Computed values

[DFT (r2SCAN)] cubic perovskite SrNbO3 (211) (No. 221): E_vac − EF = 2.9 eV
[DFT (r2SCAN)] half-Heusler ScPtSb (F-43m), (110) surface: E_vac − EF = 3.9 eV
[DFT (r2SCAN)] orthorhombic Ta3NiB3 (130) (No. 63), no spin: E_vac − EF = 4.5 eV
[DFT (r2SCAN)] orthorhombic Fe7Ni5 (201) (No. 65): E_vac − EF = 4.9 eV